DFT results

formula & case & functional & remark & d(Cl–Cl) [Å] & vertical distance above the highest heavy atom of the adsorbate-free surface [Å] \\
\hline
a-HfO$_2$ (6.7 F/nm²) & Cl atom (bonded to Cl) of intact adsorbed Cl2, at a coverage of 0.84/nm² & r2SCAN+rVV10 & one small patch, and a learned potential made the glass; the surface is metastable, as it has a lower form & 2.02 & -1.0 \\